## rhombohedral CaTiS3 in R-3
the learned potential PET-MAD, at its own relaxed structure and not DFT's results
MLIP-relaxed volume: 21.87 A^3/atom
formation energy of the structure optimised solely with a machine-learnt potential: -1.804 eV/atom
energy above the hull after geometry optimization with a machine-learning force field alone: 64 meV/atom

## rhombohedral Mg3Cu4In2 in R-3m
a learned potential, which relaxed it where DFT didn't results
MLIP-relaxed volume: 16.82 A^3/atom
formation energy of the structure optimised solely with a machine-learnt potential: -0.091 eV/atom
energy above the hull after geometry optimization with a machine-learning force field alone: 35 meV/atom

## cubic Hf2TiRe in Fm-3m
the learned potential PET-MAD, at its own relaxed structure and not DFT's results
MLIP-relaxed volume: 18.06 A^3/atom
formation energy of the structure optimised solely with a machine-learnt potential: -0.173 eV/atom
energy above the hull after geometry optimization with a machine-learning force field alone: 54 meV/atom

## orthorhombic HfPbB in Cmcm
a learned potential, which relaxed it where DFT didn't results
MLIP-relaxed volume: 18.18 A^3/atom
formation energy of the structure optimised solely with a machine-learnt potential: -0.463 eV/atom
energy above the hull after geometry optimization with a machine-learning force field alone: 147 meV/atom

## trigonal TiNb3WSi3 in P-31m
a learned potential, which relaxed it where DFT didn't results
MLIP-relaxed volume: 15.35 A^3/atom
formation energy of the structure optimised solely with a machine-learnt potential: -0.597 eV/atom
energy above the hull after geometry optimization with a machine-learning force field alone: 49 meV/atom

## TaMo4Si2Sb in I4/mcm
a learned potential, which relaxed it where DFT didn't results
MLIP-relaxed volume: 15.72 A^3/atom
formation energy of the structure optimised solely with a machine-learnt potential: -0.145 eV/atom
energy above the hull after geometry optimization with a machine-learning force field alone: 210 meV/atom